{"compound": "MFM capacitor at 0 V (ferroelectric: tetragonal P4mm KNbO3 (001), both electrodes: Ag (001))", "system": "16 cation planes thick, ending in NbO2 below and KO above, fcc Ag strained to fit the film, abrupt single-domain model, polarized toward the top interface", "method": "HSE06 band edges on the r2SCAN+rVV10 line-up", "remark": "this method missed its lab check; sensitive to the k-mesh; carriers spilled into the film in r2SCAN+rVV10, so barriers and fields reflect a pinned band edge, not the interface", "electron Schottky barrier height with polarization pointing away from the interface [eV]": -0.38, "n-type SBH (polarization into the interface) [eV]": 0.89, "p-type SBH (polarization away from the interface) [eV]": 3.29, "hole barrier Φh at the interface with positive bound polarization charge [eV]": 2.03}
{"compound": "shorted parallel-plate capacitor made of (0001)-oriented WZ Al0.67Sc0.33N and (111)-oriented, carbon-terminated TiC electrodes", "system": "8 cation planes thick, ordered alloy with zigzag chains of the rarer cation, rock-salt TiC strained to fit the film, single domain", "method": "self-consistent HSE06 on r2SCAN+rVV10 geometries", "remark": "the same calculation in HSE06 missed its lab check; the electrode is strained by up to 7.1%; an electrode reconstructed; an interface reacted; a band edge is near the Fermi level in r2SCAN+rVV10, so carriers may spill into the film; a hybrid is unreliable in the metal", "electron Schottky barrier height with polarization pointing away from the interface [eV]": 3.48, "n-type SBH (polarization into the interface) [eV]": 1.72, "p-type SBH (polarization away from the interface) [eV]": 0.33, "hole barrier Φh at the interface with positive bound polarization charge [eV]": 2.09}
{"compound": "shorted parallel-plate capacitor made of (0001)-oriented WZ Ga0.67Sc0.33N and (111)-oriented, nitrogen-terminated NbN electrodes", "system": "8 cation planes thick, ordered alloy with zigzag chains of the rarer cation, rock-salt NbN strained to fit the film, abrupt single-domain model", "method": "PBEsol on r2SCAN+rVV10 geometries", "remark": "the same calculation in HSE06 missed its lab check; the electrode is strained by up to 6.2%; an electrode reconstructed", "electron Schottky barrier height with polarization pointing away from the interface [eV]": 1.73, "n-type SBH (polarization into the interface) [eV]": 1.23, "p-type SBH (polarization away from the interface) [eV]": 1.29, "hole barrier Φh at the interface with positive bound polarization charge [eV]": 1.79}
{"compound": "wurtzite Al0.67Sc0.33N(0001) capacitor with short-circuited Al(111) electrodes", "system": "8 cation planes thick, ordered alloy with zigzag chains of the rarer cation, fcc Al strained to fit the film, abrupt single-domain model, with 1/3 N added for each outermost cation at its top interface, polarized away from the top interface", "method": "LDA on r2SCAN+rVV10 geometries", "remark": "the same calculation in HSE06 missed its lab check; an electrode reconstructed", "electron Schottky barrier height with polarization pointing away from the interface [eV]": 0.55, "n-type SBH (polarization into the interface) [eV]": 0.80, "p-type SBH (polarization away from the interface) [eV]": 2.28, "hole barrier Φh at the interface with positive bound polarization charge [eV]": 2.03}
{"compound": "a shorted capacitor of tetragonal (P4mm) BaTiO3 (001) between Co-ended CoAl(001) electrodes", "system": "16 cation planes thick, ending in TiO2 below and BaO above, CsCl-type CoAl strained to fit the film, abrupt single-domain model, polarized toward the top interface", "method": "LDA on r2SCAN+rVV10 geometries", "remark": "the same calculation in HSE06 missed its lab check; carriers spilled into the film in r2SCAN+rVV10, so barriers and fields reflect a pinned band edge, not the interface", "electron Schottky barrier height with polarization pointing away from the interface [eV]": 0.37, "n-type SBH (polarization into the interface) [eV]": -0.21, "p-type SBH (polarization away from the interface) [eV]": 1.39, "hole barrier Φh at the interface with positive bound polarization charge [eV]": 1.97}
{"compound": "short-circuited metal-insulator-metal stack of W(110), monoclinic P21/c Hf0.5Zr0.5O2(001) and W(110)", "system": "8 cation planes thick, ordered alloy, clamped to the polar phase's lattice, twofold axis a along the polar phase's long axis, bcc W strained to fit the film, abrupt single-domain model", "method": "PBEsol on r2SCAN+rVV10 geometries", "remark": "the same calculation in HSE06 missed its lab check", "mean electron SBH of the two contacts [eV]": 0.82, "mean VBO of the two electrode interfaces (EF − EV) [eV]": 2.95}
{"compound": "shorted parallel-plate capacitor made of (0001)-oriented WZ AlN and (101)-oriented, oxygen-terminated IrO2 electrodes", "system": "8 cation planes thick, rutile IrO2 strained to fit the film, single domain", "method": "spin-polarized r2SCAN+rVV10 on geometries relaxed without spin", "remark": "the same calculation in HSE06 missed its lab check; an electrode reconstructed; an interface reacted", "electron Schottky barrier height with polarization pointing away from the interface [eV]": 3.45, "n-type SBH (polarization into the interface) [eV]": 3.03, "p-type SBH (polarization away from the interface) [eV]": 1.46, "hole barrier Φh at the interface with positive bound polarization charge [eV]": 1.88}
{"compound": "wurtzite Al0.67Sc0.33N(0001) capacitor with short-circuited Pt(111) electrodes", "system": "8 cation planes thick, ordered alloy with zigzag chains of the rarer cation, fcc Pt strained to fit the film, abrupt single-domain model, with 1/3 H added for each outermost cation at its top interface, polarized away from the top interface", "method": "spin-polarized r2SCAN+rVV10 on geometries relaxed without spin", "remark": "the same calculation in HSE06 missed its lab check", "electron Schottky barrier height with polarization pointing away from the interface [eV]": 2.00, "n-type SBH (polarization into the interface) [eV]": 2.17, "p-type SBH (polarization away from the interface) [eV]": 1.35, "hole barrier Φh at the interface with positive bound polarization charge [eV]": 1.18}